Crystal; Case; Theory; Remark; C_Q(¹³⁷Ba) [MHz]; Spin density integrated over the atom's Voronoi cell [electrons]
m-hafnium(IV) oxide; Ba_Hf–Ba_Hf center, charge -1, spin 1/2, about C1 symmetry, nucleus: Ba with 9 O at 2.35 to 3.32 Å, part of the defect, 2.57 Å from the atom with the most spin; r²SCAN on HSE06 geometries; this charge is never the stable one; -104; -0.003